DFT results

At the r²SCAN level, substitutional N on the O site near the interface of SiO2 on the polar faces of Al0.25Ga0.75N (1.2 Å into amorphous SiO2 from interface 2 (N face, (000-1), of Al0.25Ga0.75N), site bonded to 2 Si) (remark: one site in one model; a metastable level in HSE06; includes a wider rearrangement of the stack; not converged with the cell's size; the same calculation in HSE06 missed its lab check) shows a transition level above valence band of Al0.25Ga0.75N (+1/0) of 2.05 eV.
At the TASK level, an Al vacancy near the interface of Si3N4 on the polar faces of Al0.25Ga0.75N (3.9 Å into the Al0.25Ga0.75N from interface 2, the N face, (000-1), of Al0.25Ga0.75N against Si3N4, at a site bonded to 4 N) (remark: one site in one model; a nearby site is lower; a lower state of another sort isn't counted; the defect moves or rebonds away from this site; not converged with the cell's size; the same calculation in HSE06 missed its lab check) shows a transition level above valence band of Al0.25Ga0.75N (-2/-3) of 1.94 eV.